a ScAl3N4(010) (Cm) [wurtzite (11-20)]/Ga2AsP(100) (P-4m2) [zincblende (110)] junction was studied in r²SCAN+rVV10 with HSE06 band edges, where its ΔE_v (ScAl3N4 relative to Ga2AsP) equals -1.77 eV and its ΔE_c (ScAl3N4 relative to Ga2AsP) equals 1.51 eV.
Within r²SCAN+rVV10 with HSE06 band edges, R-3m TlErS2(0001) on R-3m RbErS2(0001) (remark: 4f levels left out) is found to have a ΔE_v (TlErS2 relative to RbErS2) of 1.23 eV and a ΔE_c (TlErS2 relative to RbErS2) of -0.122 eV.
Within r²SCAN+rVV10 with HSE06 band edges, a Rb2PtC2(10-10) (P-3m1)/ZnTe(110) (F-43m) junction is found to have a ΔE_v (Rb2PtC2 relative to ZnTe) of 2.02 eV and a ΔE_c (Rb2PtC2 relative to ZnTe) of 1.47 eV.
Within r²SCAN+rVV10 with HSE06 band edges, a SrMg2Bi2(0001) (P-3m1)/AlAs(110) (F-43m) junction is found to have a ΔE_v (SrMg2Bi2 relative to AlAs) of 1.33 eV and a ΔE_c (SrMg2Bi2 relative to AlAs) of -0.0889 eV.